compound  symmetry  case  method  result
CsRb3Au4  R-3m  (10-10) surface, 8.3 Å film  AM05  ionisation energy 3.32 eV
hexagonal Hg<sub>2</sub>La  P6/mmm  (11-20) face, 10.0-Å-thick slab  rev-vdW-DF2  work function Φ 4.03 eV